Simulation summary

1. InGaZnO4 (amorphous, quench rate = 3 K/ps), Ga atom (neighbours O at 1.87, 1.88 and 1.97 Å; nearest metal Zn at 3.06 Å; 1.84 Å from the defect) with the most spin in its sphere at an O vacancy (charge +1; the missing O was bonded to 1 In, 1 Ga and 2 Zn; nearest metals Ga at 1.8 Å, Zn at 1.9 Å, In at 2.5 Å, Zn at 2.8 Å and Ga at 3.6 Å): LAK on r2SCAN geometries (remark: a learned potential made the glass; it may ionize in a larger cell; this form is never the stable one in HSE06) local s spin magnetization inside the PAW sphere 0.127 electrons, on-site p spin magnetisation within the PAW radius 0.084 electrons, d spin density integrated over the atom's PAW sphere 0.006 electrons
2. a-InGaZnO (In:Ga:Zn = 1:1:2), O atom (neighbours Ga at 1.80 Å (which has 3 O), Zn at 1.94 Å (4 O), Zn at 1.96 Å (4 O); 3.21 Å from the defect) at an O vacancy (charge +1; the missing O was bonded to 1 In, 1 Ga and 2 Zn; nearest metals Zn at 1.8 Å, Ga at 1.9 Å, In at 2.2 Å, Zn at 2.4 Å and In at 3.4 Å): HSE06 on r2SCAN geometries (remark: a learned potential made the glass; it may ionize in a larger cell; this form is never the stable one in HSE06) local s spin magnetization inside the PAW sphere 0.003 electrons, on-site p spin magnetisation within the PAW radius 0.063 electrons